{"compound": "Al2MgSi2", "space_group": "P-3m1, no. 164", "method": "DFT (r2SCAN)", "colour CIELAB (L*)": 79, "colour CIELAB (a*)": -3, "colour CIELAB (b*)": -6, "colour CIELAB (C*)": 7}
{"compound": "Ir6YGe3Si", "space_group": "P-6m2, no. 187", "system": "193Ir Mössbauer parameters", "method": "DFT (r2SCAN)", "mean isomer shift against Ir metal [mm/s]": -0.89}
{"compound": "Al2Ca2Se5", "space_group": "P-3m1, no. 164", "method": "hybrid DFT (HSE06)", "theoretical band gap [eV]": 1.69}
{"compound": "Fr2CuAmCl6", "space_group": "Fm-3m", "method": "r2SCAN+rVV10", "site moments (Cu) [μB]": -0.21, "site moments (Am) [μB]": 5.95}
{"compound": "Ba2Ir3PdSn4", "space_group": "P-4m2", "system": "119Sn Mössbauer spectrum", "method": "DFT (r2SCAN)", "mean isomer shift against CaSnO3 or SnO2 [mm/s]": 1.74}
{"compound": "BaCuFeF7", "space_group": "Cc", "method": "hybrid DFT (HSE06)", "theoretical band gap [eV]": 3.91}
{"compound": "Nb2NiLaN4", "space_group": "Cmcm, no. 63", "method": "DFT (r2SCAN)", "permittivity at 633 nm (ε1)": 10, "permittivity at 633 nm (ε2)": 19}
{"compound": "FeTi6Te2", "space_group": "P-62m, no. 189", "method": "DFT (r2SCAN)", "absorption of a small sphere in water (400 to 700 nm) [μm²/μm³]": 12, "absorption of a small sphere in water (700 to 1350 nm) [μm²/μm³]": 4.3}
{"compound": "Hf4Ni3Al16", "space_group": "P4/mmm", "method": "DFT (r2SCAN)", "permittivity at 633 nm (ε1)": -0.52, "permittivity at 633 nm (ε2)": 22}
{"compound": "Ti6CON", "space_group": "P42nm", "method": "DFT (r2SCAN)", "volume [Å³/atom]": 12.5}
{"compound": "SrCa6La", "space_group": "C2/m", "method": "DFT (r2SCAN)", "electrons per atom (filled shells, La 5d)": 3.1, "band centre from the Fermi level (filled shells, La 5d) [eV]": -0.71, "electrons per atom (filled shells, La 4f)": 0.033}
{"compound": "Al2Au3Sr", "space_group": "Pnma, no. 62", "method": "DFT (r2SCAN)", "theoretical band gap [eV]": 0.00}
{"compound": "AuY4CSb", "space_group": "Cmcm, no. 63", "method": "DFT (r2SCAN)", "absorption of a small sphere in water (400 to 700 nm) [μm²/μm³]": 16, "absorption of a small sphere in water (700 to 1350 nm) [μm²/μm³]": 7.1}
{"compound": "SnMgF6", "space_group": "R-3, no. 148", "method": "DFT (r2SCAN)", "r2SCAN gap without the coupling [eV]": 6.32}
{"compound": "V5TaC4", "space_group": "C2/m, no. 12", "method": "DFT (r2SCAN)", "elastic constant (C44) [GPa]": 156, "elastic constant (C55) [GPa]": 57.3, "elastic constant (C66) [GPa]": 133, "elastic constant (C15) [GPa]": -25.7, "elastic constant (C25) [GPa]": 3.1, "elastic constant (C35) [GPa]": -5.6}
{"compound": "IrRhCsSb2", "space_group": "I-4m2, no. 119", "method": "r2SCAN+rVV10", "interband ε2 (3 eV)": 7.1, "interband ε2 (5 eV)": 7.0}
{"compound": "ZrRhGa", "space_group": "Pnma", "method": "DFT (r2SCAN)", "mean interband ε2 from 800 to 2500 nm": 35}
{"compound": "LaCa2SrS4", "space_group": "P2/m, no. 10", "method": "DFT (r2SCAN)", "reflectance (450 nm) [%]": 11, "reflectance (550 nm) [%]": 7, "reflectance (633 nm) [%]": 6, "reflectance (650 nm) [%]": 7}
{"compound": "La3PSe2", "space_group": "P-3m1, no. 164", "method": "r2SCAN+rVV10", "band centre from the Fermi level (filled shells, Se 4p) [eV]": -4.36}
{"compound": "Au2Ag3Sr2", "space_group": "C2/m, no. 12", "method": "DFT (r2SCAN)", "absorption of a small sphere in water (400 to 700 nm) [μm²/μm³]": 34, "absorption of a small sphere in water (700 to 1350 nm) [μm²/μm³]": 5.5}
{"compound": "TiAgCsO3", "space_group": "C2/c, no. 15", "method": "DFT (r2SCAN)", "electron density of states mass [m_e]": 0.88, "effective density of conduction states at 300 K [per cm³]": 2.1e+19, "distance to the next conduction band [eV]": 1.10, "hole mass [m_e]": 1.9, "hole density of states mass [m_e]": 2.5, "effective density of valence states at 300 K [per cm³]": 1e+20}
{"compound": "MgMn2O8", "space_group": "P-3m1", "method": "r2SCAN+rVV10", "gap slope with pressure [meV/GPa]": -175, "theoretical gap slope with log volume [eV]": 1.84, "theoretical least direct gap slope with log volume [eV]": 0.42, "hydrostatic bulk modulus [GPa]": 10.5}
{"compound": "PdHoAs", "space_group": "Pnma, no. 62", "method": "DFT (r2SCAN)", "sunlight absorbed by an opaque piece [%]": 55, "daylight through a 10 nm film [%]": 24, "width of hyperbolic range [eV]": 0.00, "mean interband ε2 from 800 to 2500 nm": 10}
{"compound": "La2SiTe", "space_group": "R-3m", "method": "r2SCAN+rVV10", "electrons per atom (filled shells, La 5d)": 2.0, "electrons per atom (filled shells, La 4f)": 0.1, "band centre from the Fermi level (filled shells, La 4f) [eV]": -1.17, "electrons per atom (filled shells, Si 3p)": 3.2, "band centre from the Fermi level (filled shells, Si 3p) [eV]": -0.74, "electrons per atom (filled shells, Te 5s)": 1.6}
{"compound": "BiSr2Te", "space_group": "Cmcm, no. 63", "method": "r2SCAN+rVV10", "interband ε2 (3 eV)": 7.6, "interband ε2 (5 eV)": 6.9}
{"compound": "HfNiAl4", "space_group": "Cmcm", "method": "DFT (r2SCAN)", "theoretical band gap [eV]": 0.00}
{"compound": "U3InRb4O12", "space_group": "I4/mmm, no. 139", "method": "r2SCAN+U", "volume [Å³/atom]": 15.8}
{"compound": "HgMgO2", "space_group": "R-3m, no. 166", "method": "GW (G₀W₀@r2SCAN)", "theoretical least direct gap [eV]": 4.08, "quasiparticle weight at valence top": 0.74, "quasiparticle weight at conduction bottom": 0.82, "theoretical band gap with spin-orbit coupling [eV]": 3.45, "theoretical least direct gap with spin-orbit coupling [eV]": 4.00}
{"compound": "Ir2UGe2", "space_group": "P4/nmm, no. 129", "system": "193Ir Mössbauer parameters", "method": "DFT (r2SCAN)", "mean isomer shift against Ir metal [mm/s]": 0.15}
{"compound": "Pt2MoGe2Si", "space_group": "Pmc2_1, no. 26", "method": "DFT (r2SCAN)", "volume [Å³/atom]": 15.5}
{"compound": "Pt2PdMg3Y3", "space_group": "P-62m, no. 189", "method": "DFT (r2SCAN)", "resistivity times mean free path along worst axis [×10⁻¹⁶ Ω m²]": 23.9}
{"compound": "Sn3GaIr4La2", "space_group": "P-4m2, no. 115", "method": "DFT (r2SCAN)", "states at the Fermi level per eV per atom of its element (La 5d)": 0.83, "states at the Fermi level per eV per atom of its element (La 4f)": 0.11, "states at the Fermi level per eV per atom of its element (Ir 5d)": 0.52, "states at the Fermi level per eV per atom of its element (Ga 4s)": 0.045, "states at the Fermi level per eV per atom of its element (Ga 4p)": 0.63, "states at the Fermi level per eV per atom of its element (Sn 5s)": 0.044}